Calculated properties

1. Au in Fm-3m: PW91 bulk elastic modulus 133 GPa; vs measured: bulk modulus = 173.2 GPa (300 K)
2. WNbSi4 in P21/m, (010) surface plane, 4.6 Å film: DFT (PBE) (remark: doubtful: it includes the strain energy of another functional's geometry) E_surf 2.1 J/m^2
3. corundum-type In2O3 in R-3c, (0001) surface, 9.7 Å film: DFT (PBEsol) ⟨dNN⟩ 2.083 Å, height difference between the highest and lowest nuclei in the film 7.375 Å, closest atom–atom distance 1.994 Å
4. TiGe3As4O2 in P1: DFT (PBE) (remark: doubtful) average electron effective mass 1.00 mₑ
5. ScInGa2N4 in P1: DFT (PBE) (remark: doubtful: it includes the strain energy of another functional's geometry) excess enthalpy over a mechanical mixture of Cm InGaN2 and Cm ScGaN2 0.266 meV/atom
6. wurtzite magnesium telluride in P63mc, neutral vacant Te site, 36-atom cell: HSEsol calculated width of the largest electronic gap close to EF 1.944 eV, calculated highest occupied to lowest unoccupied eigenvalue gap 1.944 eV; vs measured: undoped MgTe (β, wurtzite, P63mc): band gap = 3.49 eV (direct)
7. willemite-II trisilicon tetranitride in I-43d, neutral vacant Si site, 28-atom cell, N-rich: PET-OMat-S+D3(BJ) (machine-learned potential) formation energy E_f 7.7 eV
8. GaSc3N4 in I4/mmm, (100) surface plane, 11.2 Å film: DFT (LDA) ionization energy 4.3 eV